First-principles data

AgAuBr2 [C2/m] was studied in DFT (r2SCAN), where its magnetic moment per atom equals 0.0 μB/atom.

Within DFT (r2SCAN), iron iridium silicide (Fe3Ir4Si) [P-3m1] (remark: the magnetic order is undecided) is found to have a magnetic moment per atom of 0.1 μB/atom.

Within DFT (PBE), scandium manganese silicide (Sc4MnSi4) [C2/m] is found to have a magnetic moment per atom of 0.0 μB/atom.

aluminum hafnium sulfide (Al2HfS4) [P3m1] was studied in r2SCAN+rVV10, where its magnetic moment per atom equals 0.0 μB/atom.

Within DFT (r2SCAN), YCuGeH [P-6m2] is found to have a magnetic moment per atom of 0.0 μB/atom.

silver chromium fluoride (AgCrF5) [Pmmm] was studied in r2SCAN+U, where its magnetic moment per atom equals 0.0 μB/atom.

Within r2SCAN+rVV10, cesium rubidium chloride (CsRbCl) [P4/nmm] is found to have a magnetic moment per atom of 0.0 μB/atom.

Within DFT (r2SCAN), Ba8Mn2O9 [P-3m1] is found to have a magnetic moment per atom of 0.0 μB/atom.

CrMoO(PO4) [C2/c] was studied in r2SCAN+rVV10, where its magnetic moment per atom equals 0.1 μB/atom.

Within DFT (r2SCAN), LiPbInO4 [Imma] is found to have a magnetic moment per atom of 0.0 μB/atom.

Within r2SCAN+U, cesium iron oxide (CsFe3O4) [I-42d] is found to have a magnetic moment per atom of 0.0 μB/atom.

Within r2SCAN+rVV10, Sn5As2Te8 [P-3m1] is found to have a magnetic moment per atom of 0.0 μB/atom.